Simulation summary

Calculations on CsSc15In14Hf6Se42 [R-3] with r2SCAN+rVV10 yield a formation energy from the elements of -1.42 eV/atom. Calculations on GdIn17SiSe8S9 [#160] with r2SCAN+rVV10 yield a formation energy from the elements of -0.55 eV/atom. With vdW-DF-cx, we obtain for CsSi3BP4 [#12] a formation energy from the elements of -0.31 eV/atom. With DFT-r2SCAN, we obtain for Sc2Zr10Ga4C7Br [#194] a formation energy from the elements of -0.93 eV/atom. Calculations on Zn2SbN3 [#9] with r2SCAN+rVV10 yield a formation energy from the elements of -0.02 eV/atom. With DFT-r2SCAN, we obtain for Cs2LuF5 [#63] a formation energy from the elements of -3.66 eV/atom. With r2SCAN+rVV10, we obtain for Al2Cr2Te5 [#194] a formation energy from the elements of -0.43 eV/atom. Calculations on AgBi2O6 [#12] with DFT-r2SCAN yield a formation energy from the elements of -0.61 eV/atom. With r2SCAN+rVV10, we obtain for ordered W8.5Mo1.5S19 [#44] a formation energy from the elements of -0.85 eV/atom. Calculations on RbAlS2 [C2/c] with r2SCAN+rVV10 yield a formation energy from the elements of -1.52 eV/atom. With DFT-r2SCAN, we obtain for Ca2SnGeS4 [#144] a formation energy from the elements of -1.36 eV/atom. Calculations on Sc8Ag4Ga3Sn [#123] with DFT-r2SCAN yield a formation energy from the elements of -0.48 eV/atom. Calculations on Cs2Ag2SiTe4 [#72] with r2SCAN+rVV10 yield a formation energy from the elements of -0.61 eV/atom. With r2SCAN+rVV10, we obtain for K2Na4Ba3O6 [#164] a formation energy from the elements of -1.91 eV/atom. With DFT-HSE06, we obtain for MgWN2 [#11] a formation energy from the elements of -0.68 eV/atom. Calculations on BaSnTeO6 [P312] with DFT-r2SCAN yield a formation energy from the elements of -1.96 eV/atom. As measured, Mg3As2 (phase not stated) has a formation enthalpy of -371.5 kJ/mol, or -0.7701 eV/atom (298 K). With r2SCAN+rVV10, we obtain for Mg3As2 [#12] a formation energy from the elements of -0.75 eV/atom. With r2SCAN0, we obtain for Ba26TmO26N [#44] a formation energy from the elements of -2.70 eV/atom. With r2SCAN+U, we obtain for Ca14Ti13O38H3(OH) [#6] a formation energy from the elements of -3.20 eV/atom. In experiments on Sr2UO4.5 (alloy), the formation enthalpy is -2494 kJ/mol (298.15 K, solution calorimetry). Calculations on Sr4U2O9 [#14] with r2SCAN+U yield a formation energy from the elements of -3.45 eV/atom. Calculations on PbGa3Te4 [C2/m] with r2SCAN+rVV10 yield a formation energy from the elements of -0.40 eV/atom. Calculations on Cu3HfTa3O12 [#148] with DFT-r2SCAN yield a formation energy from the elements of -2.17 eV/atom. Calculations on Lu3C [P-3m1] with DFT (LDA) yield a formation energy from the elements of -0.26 eV/atom. Calculations on Cs2ZnSnSe4 [#121] with r2SCAN+rVV10 yield a formation energy from the elements of -1.01 eV/atom.